Calculated properties

At the HSE06 hybrid DFT level, KDyO2 in #166 (remark: 4f levels left out) shows a calculated energy gap of 5.5 eV.

According to r2SCAN+rVV10, a stannite-type copper zinc germanium sulfide(001) slab has a VBM depth below vacuum of 4.9 eV.

At the RPBE level, an Y12Ni6Bi(100) slab in #204 (remark: on (100), next to Ni and Y) shows a RPBE energy barrier for N2 dissociation from the molecularly adsorbed state of 0.67 eV.

According to DFT-LDA, ScNbP in Pnma has a shear elastic modulus of 97 GPa and an elastic modulus (E) of 243 GPa.

At the r2SCAN meta-GGA level, NiCr2S4 in #12 shows a magnetic moment per atom of 0.0 μB/atom.

At the r2SCAN meta-GGA level, CaAg2Au in #139 shows a shear elastic modulus of 19 GPa and an elastic modulus (E) of 52 GPa.

At the r2SCAN meta-GGA level, MnFe3In2 in #65 shows a shear elastic modulus of 43 GPa and an elastic modulus (E) of 114 GPa.

At the r2SCAN+rVV10 level, a CrB-type nickel monoboride(110) slab (spin polarization neglected) shows an E_surf of 2.4 J/m2.